Simulation summary

r2SCAN meta-GGA run on CuPdLaAs2 (I-4m2) finished: ε′(633 nm) = 1.4, imaginary relative permittivity (2nk) at 633 nm = 14
r2SCAN meta-GGA run on CaVO5As (P21) finished: shear modulus = 53.8 GPa, Young's modulus = 133 GPa, lateral contraction ratio ν = 0.23, ρ_calc = 4.15 g/cm^3, bulk modulus under hydrostatic loading = 78.2 GPa, A^U = 0.35
r2SCAN meta-GGA run on YRhAs (Pnma) finished: reflectance at 450 nm = 42 %, reflectance at 550 nm = 44 %, reflectance at 633 nm = 43 %, reflectance at 650 nm = 43 %
HSE06 hybrid DFT run on Sn2CdMgAs4 (I-4) finished: calculated minimum vertical gap between the valence and conduction bands = 0.84 eV, calculated band gap in the presence of spin-orbit coupling = 0.75 eV, calculated direct band gap with SOC = 0.75 eV
r2SCAN meta-GGA run on Pt2CuZn (Fm-3m) finished: ε′(633 nm) = -4.9, imaginary relative permittivity (2nk) at 633 nm = 21
r²SCAN+rVV10 run on NaK2As2 (C2/c) finished: heat of formation = -0.50 eV/atom
r²SCAN+rVV10 run on C8H20NiO8 (P-1) finished: n(O 2p) per atom summed over filled states = 4.9, band center ε_2p − E_VBM of occupied O states = -4.29 eV
r²SCAN+U run on MoInO4 (P-3m1) finished: energy above the convex hull = 157 meV per atom, ρ_calc = 4.20 g/cm^3
r2SCAN meta-GGA run on CaFe6As4 (P-6m2) finished: DOS(EF) = 0.48 per eV per atom
r2SCAN meta-GGA run on ScCeO3Cl (C2/m) finished: energy distance from the lowest conduction band to the next = 0.00 eV, effective mass of a hole (m*h) = 2.1 m₀, effective hole mass for density of states calculations = 3.9 m₀, Nv at room temperature = 2e+20 per cm³, energy separation ΔE to the next valence band = 0.00 eV
r2SCAN meta-GGA run on MgAgSrF6 (P42nm) finished: mean net atomic charge of Ag from Bader analysis = 1.29 e, mean net atomic charge of Sr from Bader analysis = 1.73 e, mean net atomic charge of Mg from Bader analysis = 1.80 e, mean net atomic charge of F from Bader analysis = -0.80 e
r²SCAN+U run on Mn2Ca2O7 (P-1) finished: shortest Mn–O distance = 1.65 Å, shortest Ca–O distance = 2.29 Å
r2SCAN meta-GGA run on InRuTh (C2/m) finished: mean net atomic charge of Th from Bader analysis = 1.48 e, mean net atomic charge of Ru from Bader analysis = -1.22 e, mean net atomic charge of In from Bader analysis = -0.26 e
r2SCAN meta-GGA run on GaCo2Tm6 (Immm) finished: highest spin magnetic moment μ_spin in any atom-centred sphere with 4f moments left out = 0.63 Bohr magnetons
r2SCAN meta-GGA run on HfMnRh2 (P4/mmm) finished: DOS at the Fermi level (SOC included) = 0.25 per eV per atom, E_coh (SOC) = 5.77 eV/atom
r²SCAN+rVV10 shifted to the HSE06 gap run on PtCuCl6 (C2/m) finished: zero-frequency electronic refractive index = 2.31, high-frequency dielectric constant ε∞ = 5.35, real part of the complex refractive index at 589 nm = 2.64, Δn (long-wavelength limit) = 0.024, birefringence at 589 nm = 0.353, direct absorption onset at α = 1 μm⁻¹ = 1.67 eV
r2SCAN meta-GGA run on PtIr5V2 (Amm2) finished: ε′(633 nm) = 15, imaginary relative permittivity (2nk) at 633 nm = 53
r²SCAN+rVV10 run on RbK(OH)Br (P21/m) finished: mean atomic volume = 23.9 A^3/atom
r²SCAN+rVV10 run on PtKRbSe2 (Imm2) finished: average Bader volume of Rb = 26.4 Å^3, average Bader volume of K = 21.8 Å^3, average Bader volume of Pt = 25.8 Å^3, average Bader volume of Se = 32.1 Å^3
r²SCAN+rVV10 run on YLa3Sr3Te8 (R-3m) finished: shortest Y–Te distance = 3.14 Å, shortest La–Te distance = 3.23 Å, shortest Sr–Te distance = 3.27 Å
r2SCAN meta-GGA run on Ir5RhFe6 (Cmmm) finished: shortest Fe–Ir distance = 2.58 Å, shortest Fe–Rh distance = 2.59 Å
HSE06 hybrid DFT run on BaBe2(AsO4)2 (P-3m1) finished: calculated energy band gap = 5.96 eV
r2SCAN meta-GGA run on GaPtSb (F-43m) finished: abs. cross section per particle volume (small sphere in water, 400–700 nm) = 12 μm²/μm³, abs. cross section per particle volume (small sphere in water, 700–1350 nm) = 7.5 μm²/μm³
r²SCAN+rVV10 run on CuNi2Te3 (P21/m) finished: imaginary part of the dielectric constant due to interband transitions at 3 eV = 6.1, imaginary part of the dielectric constant due to interband transitions at 5 eV = 7.7